{"compound": "hexagonal SrPtAs", "space_group": "P63/mmc, no. 194", "method": "r²SCAN+rVV10", "density [g/cm³]": 8.49, "energy above competing phases [meV/atom]": 18, "cohesive energy [eV/atom]": 4.84, "states at Fermi level [per eV per atom]": 0.64}
{"compound": "hexagonal Zn2In2S5", "space_group": "P63mc, no. 186", "method": "r²SCAN+rVV10", "density [g/cm³]": 4.41, "energy above competing phases [meV/atom]": 85, "cohesive energy [eV/atom]": 3.45}
{"compound": "rhombohedral Cu3NbTe3S", "space_group": "R3m, no. 160", "method": "r²SCAN", "density [g/cm³]": 5.79, "energy above competing phases [meV/atom]": 9, "cohesive energy [eV/atom]": 3.93}
{"compound": "MnCu4In", "space_group": "P63mc", "method": "r²SCAN", "density [g/cm³]": 8.55, "energy above competing phases [meV/atom]": -12, "cohesive energy [eV/atom]": 3.60, "states at Fermi level [per eV per atom]": 0.27}
{"compound": "Cu2S3", "space_group": "Fdd2", "method": "r²SCAN+rVV10", "density [g/cm³]": 4.08, "energy above competing phases [meV/atom]": 152, "cohesive energy [eV/atom]": 3.59}
{"compound": "defect chalcopyrite CdGa2Se4", "method": "r²SCAN", "density [g/cm³]": 5.16, "energy above competing phases [meV/atom]": -19, "cohesive energy [eV/atom]": 3.16, "measured": "density 5.32 g/cm³ (defect chalcopyrite)"}
{"compound": "triclinic HgC4F6", "space_group": "P-1, no. 2", "method": "optB86b-vdW", "density [g/cm³]": 3.82, "energy above competing phases [meV/atom]": 485}
{"compound": "pyrophanite (MnTiO3)", "space_group": "R-3", "method": "r²SCAN", "density [g/cm³]": 4.66, "energy above competing phases [meV/atom]": -34, "cohesive energy [eV/atom]": 6.11, "measured": "density 4.55 g/cm³"}